Simulation summary

According to PBE, the point defect Pb_Ag in Ta₂AgAl₅ [P4/mmm] (1 of 4 replaced) has an energy of substitution of -0.09 eV.

At the RPBE level, the point defect Sn_In in Y₂ScInN₄ [I4̄m2] (1 of 4 replaced) (remark: doubtful: it includes the strain energy of another functional's geometry) shows an energy of substitution of 0.81 eV.

At the WC level, the point defect Ni_Ti in cubic perovskite SrTiO₃ (1 of 8 replaced) shows an energy of substitution of 8.12 eV.

According to r2SCAN+SOC, the point defect Mo_Ti in TiTaSi₄ [C2] (1 of 5 replaced) (remark: doubtful: it includes the strain energy of another functional's geometry) has an energy of substitution of 1.42 eV.

According to PET-OMat-S+D3(BJ) (machine-learned potential), the point defect Nb_Hf in CdI2-type HfSe₂ (1 of 9 replaced) has an energy of substitution of 2.00 eV.

According to PET-OMat-S (machine-learned potential), the point defect In_Pb in PbSiC₂ [P4̄m2] (1 of 8 replaced) has an energy of substitution of -0.92 eV.

According to SevenNet-l3i5 (machine-learned potential), the point defect P_Si in β-SiC (1 of 16 replaced) has an energy of substitution of 0.70 eV.

According to PBEsol, the point defect Co_Pt (site 3 of 4) in NbMoPt₄Si₆ [Pm] (1 of 8 replaced) has an energy of substitution of 0.96 eV.

At the PBE level, the point defect P_S in RbYOS [Pmm2] (1 of 8 replaced) (remark: doubtful: it includes the strain energy of another functional's geometry) shows an energy of substitution of 2.54 eV.

At the PBE level, Li substituting for Zn in zinc-blende ZnSe [F-43m] (1 in 16) shows an energy of substitution of 0.12 eV.

At the r2SCAN level, the point defect Sr_La in LaRu₂P₂ [I4/mmm] (1 of 5 replaced) shows an energy of substitution of 0.66 eV.

According to SevenNet-0 (machine-learned potential), the point defect C_N (site 2 of 7) in In₅GaAlN₇ [Cm] (1 of 21 replaced) has an energy of substitution of 2.49 eV.

At the PBEsol level, the point defect Bi_Mg in MgHf₂N₃I [P4/mmm] (1 of 4 replaced) (remark: doubtful: it includes the strain energy of another functional's geometry) shows an energy of substitution of 6.45 eV.

According to PET-MAD-S 1.6 (machine-learned potential), the point defect Ga_Al in Ti₂AlC MAX phase (1 of 8 replaced) has an energy of substitution of -0.24 eV.

According to PBE, the point defect As_Si in Zr₂Si [I4/mcm] (1 of 8 replaced) (remark: doubtful: it includes the strain energy of another functional's geometry) has an energy of substitution of -0.56 eV.

According to rev-vdW-DF2, I substituting for Te (site 1 of 3) in WMoSeTe3 [P3m1] (1 in 12) (remark: doubtful) has an energy of substitution of 0.71 eV.